Computed values

| formula | space group | case | functional | distance from O to Si (the nearest Si among the neighbors of O and of its starting site) [Å] | distance from O to Si (the 2nd nearest Si among the neighbors of O and of its starting site) [Å] | distance from O to Si (the 3rd nearest Si among the neighbors of O and of its starting site) [Å] | distance from O to Si (the 4th nearest Si among the neighbors of O and of its starting site) [Å] |
|---|---|---|---|---|---|---|---|
| 4H-SiC | P63mc | O on C's site, 4H polytype, hexagonal (h) C site, neutral, O relaxed off the site | r2SCAN | 1.72 | 1.75 | 1.99 | 2.64 |